DFT results

- Co3CuNi4 (space group #99): HLE17 mean density of states in a window of roughly ±0.4 eV centred on EF 0.948 states/eV per atom, spin polarisation of the electronic states near the Fermi level -74.16 %, max. atomic spin moment ms 1.787 μ_B
- PdSiZr (space group #157): HSE06 mean density of states in a window of roughly ±0.4 eV centred on EF 0.340 states/eV per atom
- Pd4Cu3In2 (space group C2/m), neutral Cu-on-In antisite, 36-atom cell: HSE06 mean density of states in a window of roughly ±0.4 eV centred on EF 0.296 states/eV per atom
- Al4FeSc2Si2 (space group #139), neutral vacancy on the Al sublattice (V_{Al}), 36-atom cell: HSE06 mean density of states in a window of roughly ±0.4 eV centred on EF 0.324 states/eV per atom
- Co2Fe9Mn (space group #123), neutral vacancy on the Fe sublattice (V_{Fe}) (site 1 of 4), 24-atom cell: r2SCAN mean density of states in a window of roughly ±0.4 eV centred on EF 0.575 states/eV per atom, spin polarisation of the electronic states near the Fermi level -53.25 %, total spin magnetic moment of the cell 60.56 μ_B, max. atomic spin moment ms 3.492 μ_B
- YRh5SnP2 (space group P4/mmm), Ga substituting for Sn, 1 in 4: SG4 mean density of states in a window of roughly ±0.4 eV centred on EF 0.477 states/eV per atom
- La3RhAg2In3 (space group P31m), Sn substituting for In, 1 in 9: WC mean density of states in a window of roughly ±0.4 eV centred on EF 0.864 states/eV per atom
- B2CoNb (space group #62), Rh dopant on a Co site (Rh_{Co}), 1 in 8: AM05 mean density of states in a window of roughly ±0.4 eV centred on EF 0.541 states/eV per atom
- C6Ge2Si5Sn3 (space group #1): r2SCAN mean density of states in a window of roughly ±0.4 eV centred on EF 0.138 states/eV per atom
- Al2LaPd4Zn (space group #166), Cd dopant on a Zn site (Cd_{Zn}), 1 in 4: OFR2 mean density of states in a window of roughly ±0.4 eV centred on EF 0.463 states/eV per atom
- S3Zr2 (space group #163), neutral vacancy on the S sublattice (V_{S}), 40-atom cell: PBEsol mean density of states in a window of roughly ±0.4 eV centred on EF 0.464 states/eV per atom
- Co2ZnZr3 (space group #123): r2SCAN+rVV10 mean density of states in a window of roughly ±0.4 eV centred on EF 0.890 states/eV per atom
- HfTi4C2N3 (space group R3m), S substituting for C (next to 6 Ti), 1 in 8: r2SCAN mean density of states in a window of roughly ±0.4 eV centred on EF 0.335 states/eV per atom
- YC2 (space group C2/m): SOGGA mean density of states in a window of roughly ±0.4 eV centred on EF 0.139 states/eV per atom
- AgCuIn4 (space group #69): PBEsol mean density of states in a window of roughly ±0.4 eV centred on EF 0.353 states/eV per atom
- BNi2Pt (space group #63), neutral antisite Pt on the B sublattice (Pt_{B}), 24-atom cell: r2SCAN mean density of states in a window of roughly ±0.4 eV centred on EF 0.856 states/eV per atom
- CTi2Tl MAX phase, N dopant on a C site (N_{C}), 1 in 8: r2SCAN mean density of states in a window of roughly ±0.4 eV centred on EF 0.350 states/eV per atom
- Mg6SrZn4 (space group #187): r2SCAN+D3(BJ)-ATM mean density of states in a window of roughly ±0.4 eV centred on EF 0.348 states/eV per atom
- Sc3Ni8Sn (space group Cm), neutral Sc-on-Ni antisite (site 2 of 4), 36-atom cell: SCAN+rVV10 mean density of states in a window of roughly ±0.4 eV centred on EF 0.768 states/eV per atom
- Ga2PdPt3Y2 (space group #156), neutral interstitial Ga (Ga_{i}), 32-atom cell: PBEsol mean density of states in a window of roughly ±0.4 eV centred on EF 0.451 states/eV per atom
- Sc4Pd2NiZn (space group R-3m): HISS mean density of states in a window of roughly ±0.4 eV centred on EF 0.505 states/eV per atom
- InMgSc2 (space group #123), Cd dopant on an In site (Cd_{In}), 1 in 8: HISS mean density of states in a window of roughly ±0.4 eV centred on EF 0.463 states/eV per atom
- Ti4NbN4 (space group I4/m): HSE06 mean density of states in a window of roughly ±0.4 eV centred on EF 0.329 states/eV per atom
- As4Ca2Ni3Pd (space group #115), neutral vacancy on the Ca sublattice (V_{Ca}), 30-atom cell: r2SCAN mean density of states in a window of roughly ±0.4 eV centred on EF 0.578 states/eV per atom
- YIn7 (space group Fm-3m), neutral In vacancy (next to 10 In and 2 Y), 32-atom cell: r2SCAN mean density of states in a window of roughly ±0.4 eV centred on EF 0.478 states/eV per atom
- LaO6SrTi2 (space group #121), neutral antisite La on the Sr sublattice (La_{Sr}), 40-atom cell: AM05 mean density of states in a window of roughly ±0.4 eV centred on EF 0.324 states/eV per atom
- AlLa2Si (space group #26): GAM mean density of states in a window of roughly ±0.4 eV centred on EF 1.059 states/eV per atom
- Ba4CuAgAu2O8 (space group I4/mmm): LDA mean density of states in a window of roughly ±0.4 eV centred on EF 0.742 states/eV per atom
- Pt4Th3 (space group #148), Ir dopant on a Pt site (Ir_{Pt}) (site 3 of 3), 12.5% Ir: SCAN mean density of states in a window of roughly ±0.4 eV centred on EF 0.614 states/eV per atom
- Ba3O9Sc2Zr (space group #164), neutral interstitial O (O_{i}), 30-atom cell: OFR2 mean density of states in a window of roughly ±0.4 eV centred on EF 0.737 states/eV per atom
- A15 Mo3Ge (space group Pm-3n): rev-vdW-DF2 mean density of states in a window of roughly ±0.4 eV centred on EF 0.514 states/eV per atom
- N2PSnZr4 (space group #187), neutral vacancy on the Sn sublattice (V_{Sn}), 32-atom cell: LDA mean density of states in a window of roughly ±0.4 eV centred on EF 0.415 states/eV per atom